First-principles data

Formula & Symmetry & Method & Result \\
\hline
Ga₂Bi₂Rb₂O₇ & P3̄m1 & r2SCAN & average volume per atom 20 Å³ per atom \\
Zn₃AuNa₂ & R3̄m & r2SCAN & resistivity–mean free path product along the worst axis 11.4 ×10⁻¹⁶ Ω m² \\